Simulation summary

compound & space group & functional & remark & calculated band gap E$_g$ [eV] \\
\hline
V$_2$CuAl & I4/mmm & HSE06 & - & 0.00 \\
Cu$_2$CdGeS$_3$Te & Cm & vdW-DF3-opt2 & doubtful: the gap is so narrow that the bands may be crossed or inverted & 0.10 \\
Ti$_3$Co$_2$Cu$_3$ & P$\bar{6}$2m & HSE06 & - & 0.00 \\
Pt$_4$Ta$_3$Nb & I4/mmm & HSE06 & - & 0.00 \\